- antifluorite K2PtCl6 (space group Fm-3m), (111) surface, atoms: as cut: r²SCAN+rVV10 IE (semilocal DFT) 6.56 eV, E_vac − E_CBM (semilocal DFT) 4.58 eV
- Si: the Si(001) surface with 1 Ge and 2 Si added, structure 8c4f72: PBEsol ΔE vs. initial structure -0.28 eV
- ScPSe (space group P4/nmm): r²SCAN+rVV10 ΔHf -1.4 eV/atom
- Ca-Ga compound CaGa (space group Cmcm): r²SCAN+rVV10 net magnetic moment μ 0.0 μB per atom
- ilmenite-type sodium bismuthate: GGA-PBEsol net magnetic moment μ 0.0 μB per atom
- tungsten nickel boride W2NiB2 (space group Immm): r²SCAN ΔHf -0.5 eV/atom
- CdGa2Se2S2 (space group C2): HSE06+D3 calculated bandgap 2.9 eV; vs experimental value: CdGa2Se2S2 (phase not stated): band gap 2.67 eV (300 K, direct, absorption)
- CoTeI (space group Pmmn): r²SCAN+rVV10 D_calc 6.61 g/cm3, energy relative to the most stable decomposition products 73 meV/atom, E_coh 3.13 eV/atom, D(EF) 0.28 per eV per atom
- lithium lanthanum titanium oxide LiLaTi2O6 (space group Cmcm): r²SCAN atomic volume 11 Å^3/atom
- Hf in Rh at 770 °C and +0.2 GPa: PBEsol barriers and modes in the five-frequency model (remark: positive pressure is hydrostatic tension) log10 of the impurity diffusion coefficient in cm² s⁻¹ -20.12
- silver telluride AgTe3 (space group P4/mmm), face: (0 0 1): a learned potential, on slabs that it relaxed and DFT didn't average surface energy of the equilibrium crystal shape from slabs relaxed with a machine-learned potential rather than DFT 0.36 J/m², relative area of the predominant {hkl} family on the equilibrium crystal shape (ECS), from MLIP-optimized slabs without DFT reoptimization 56 %, Wulff shape flatness (MLIP-relaxed slabs, no DFT relaxation) 1.12, Wulff shape elongation (MLIP-relaxed slabs, no DFT relaxation) 1, sphericity Ψ of the Wulff construction from slabs optimized with a machine-learned interatomic potential and not with DFT 0.94, {001} contribution to the surface area of the equilibrium crystal shape (ECS), from slabs optimized with an ML potential rather than DFT 0.0 %
- niobium copper aluminum hydride NbCu4Al8H (space group I4mm), spin-unpolarized: r²SCAN D_calc 5.02 g/cm3, E_coh 3.91 eV/atom, D(EF) 0.36 per eV per atom